According to r2SCAN, an O atom (bonded to 4 Ga; 2.97 Å from the defect) at interstitial H (charge -1; as H on metal; nearest metals Ga at 1.6 Å, Ga at 2.0 Å, Ga at 2.7 Å, Ga at 2.9 Å and Ga at 2.9 Å) in amorphous form of Ga2O3 (remark: such values missed their lab check; a learned potential made the glass; usually not the lowest form at this charge) has an oxygen-17 quadrupolar coupling C_Q of 1.66 MHz and an EFG asymmetry parameter η of 0.87.

According to HSE06 on r2SCAN geometries, an O atom (bonded to 2 Ga and 1 Zn; 3.79 Å from the defect) at an O vacancy (charge +2; the missing O was bonded to 2 In, 1 Ga and 1 Zn; nearest metals Ga at 2.1 Å, In at 2.3 Å, Zn at 2.6 Å, In at 3.1 Å and Zn at 3.3 Å) in amorphous oxide with a metal composition of In:Ga:Zn = 1:2:1 (remark: such values missed their lab check; a learned potential made the glass) has an oxygen-17 quadrupolar coupling C_Q of 5.11 MHz.

According to r2SCAN, an O atom (bonded to 3 Zn; to 1 Ga and 2 Zn without the defect; 3.58 Å from the defect) at an O vacancy (charge +2; the missing O was bonded to 2 Ga and 1 Zn; nearest metals Zn at 1.6 Å, Ga at 2.2 Å, Ga at 2.6 Å, Zn at 3.2 Å and Ga at 3.3 Å) in amorphous Ga-Zn oxide (Ga:Zn = 1:1) (remark: such values missed their lab check; a learned potential made the glass; includes a lasting rearrangement of the glass) has an oxygen-17 quadrupolar coupling C_Q of 4.89 MHz and an EFG asymmetry parameter η of 0.86.

According to r2SCAN, an O atom (bonded to 3 Ga; 2.85 Å from the defect) (the lower in coupling of 2 such) at an O vacancy holding one H (charge +1; as H on metal; the missing O was bonded to 3 Ga; nearest metals Ga at 1.7 Å, Ga at 1.9 Å, Ga at 2.4 Å, Ga at 3.6 Å and Ga at 3.8 Å) in amorphous oxide with a metal composition of In:Ga:Zn = 1:4:1 (remark: such values missed their lab check; a learned potential made the glass) has an oxygen-17 quadrupolar coupling C_Q of 3.68 MHz and an EFG asymmetry parameter η of 0.18.

According to r2SCAN, an O atom (bonded to 3 Ga at 1.82 to 1.92 Å) in indium gallium oxide (amorphous, 1 In per 2 Ga) (quenched sample no. 5, free of defects) (remark: such values missed their lab check; a learned potential made the glass) has an oxygen-17 quadrupolar coupling C_Q of 5.07 MHz and an EFG asymmetry parameter η of 0.43.

According to r2SCAN, an O atom (bonded to 4 Zn; 3.56 Å from the defect) at interstitial H (charge +1; as a hydroxyl; nearest metals Zn at 2.3 Å, Zn at 2.4 Å, Zn at 2.5 Å, Zn at 2.8 Å and In at 3.3 Å) in indium zinc oxide (amorphous, 1 In per 3 Zn) (remark: such values missed their lab check; a learned potential made the glass; includes a lasting rearrangement of the glass) has an oxygen-17 quadrupolar coupling C_Q of 1.69 MHz and an EFG asymmetry parameter η of 0.52.

According to HSE06 on r2SCAN geometries, an O atom (bonded to 4 In; 3.04 Å from the defect) at an O vacancy (charge +2; the missing O was bonded to 4 In; nearest metals In at 2.1 Å, In at 2.3 Å, In at 2.5 Å, In at 2.6 Å and In at 3.3 Å) in indium zinc oxide (amorphous, 2 In per 1 Zn) (remark: such values missed their lab check; a learned potential made the glass) has an oxygen-17 quadrupolar coupling C_Q of 2.47 MHz.

At the HSE06 on r2SCAN geometries level, an O atom (bonded to 2 Ga and 1 Zn; 3.66 Å from the defect) at interstitial H (charge -1; as a hydroxyl; nearest metals Ga at 2.4 Å, Ga at 2.6 Å, Ga at 2.7 Å, Zn at 3.0 Å and Ga at 3.2 Å) in gallium zinc oxide (amorphous, 5 Ga per 1 Zn) (remark: such values missed their lab check; a learned potential made the glass; metals trap two of the electrons; the sign means little, as η is near 1) shows an oxygen-17 quadrupolar coupling C_Q of -2.79 MHz.

According to HSE06 on r2SCAN geometries, an O atom (bonded to 3 In and 1 Ga at 1.96 to 2.41 Å) in indium gallium oxide (amorphous, 2 In per 1 Ga) (quenched sample no. 7, free of defects) (remark: such values missed their lab check; a learned potential made the glass) has an oxygen-17 quadrupolar coupling C_Q of 2.04 MHz.

At the HSE06 on r2SCAN geometries level, an O atom (bonded to 2 Ga and 1 Zn at 1.82 to 2.11 Å) in gallium zinc oxide (amorphous, 2 Ga per 1 Zn) (quenched sample no. 3, free of defects) (remark: such values missed their lab check; a learned potential made the glass) shows an oxygen-17 quadrupolar coupling C_Q of 5.83 MHz.

At the r2SCAN level, an O atom (bonded to 1 In, 1 Ga and 2 Zn at 2.04 to 2.13 Å) in amorphous In-Ga-Zn oxide (In:Ga:Zn = 2:1:3) (defect-free, quenched sample 6) (remark: such values missed their lab check; a learned potential made the glass) shows an oxygen-17 quadrupolar coupling C_Q of 2.78 MHz and an EFG asymmetry parameter η of 0.78.

According to HSE06 on r2SCAN geometries, an O atom (bonded to 3 Ga; 3.60 Å from the defect) at an O vacancy (charge +2; the missing O was bonded to 1 In and 2 Ga; nearest metals In at 2.3 Å, Ga at 2.5 Å, Ga at 2.9 Å, Ga at 3.1 Å and Ga at 3.3 Å) in amorphous In-Ga oxide (In:Ga = 1:5) (remark: such values missed their lab check; a learned potential made the glass; includes a lasting rearrangement of the glass) has an oxygen-17 quadrupolar coupling C_Q of 6.24 MHz.